DFT results

- GeHBr<sub>3</sub> (P6<sub>3</sub>): HSE06+D3(BJ) CBM effective mass 0.82 m0
- C<sub>16</sub>H<sub>8</sub>F<sub>6</sub>O<sub>6</sub>S<sub>2</sub> (P-1), at 0.5 GPa: LDA (remark: doubtful) CBM effective mass 3.03 m0
- 2H-WTe2 (P63/mmc), at 2 GPa: r²SCAN+rVV10 CBM effective mass 0.40 m0
- rubidium iodide (RbI) (R3m): HISS CBM effective mass 0.35 m0; vs experiment: RbI (Fm-3m): electron mass = 0.72 m_e (polaron mass, cyclotron resonance)